First-principles data

Calculations on CrS2 [P63/mmc] with HSE06 yield a computed E_g (monolayer) of 1.17 eV.
With r2SCAN, we obtain for Sr3CuIrO6 (010) [C2/c, #15] (Sr2O2-terminated, with Sr beneath) a computed electronic band gap of the surface of 0.34 eV.
Calculations on migration of the zinc interstitial in aluminum nitride (wurtzite, doubly positive) with r2SCAN (remark: this method missed its lab check) yield an energy barrier for diffusion within the (0 0 1) plane of 0.79 eV.
Calculations on the Hf(i) defect in lanthanum hafnate pyrochlore with r2SCAN with HSE06 band edges (remark: further charges may be stable) yield a ZPL position for hole capture by a center of charge +3 of 4.07 eV, a Franck–Condon relaxation energy on hole trapping by the +3 charge state of 0.80 eV, an average phonon energy for hole capture in charge state +3 of 63 meV, a S (Huang–Rhys, lower bound) for h⁺ capture at q = +3 of 12.7, a classical barrier for nonradiative hole capture in charge state +3 of 3.32 eV and an emission peak energy for radiative hole capture in charge state +3 of 3.27 eV.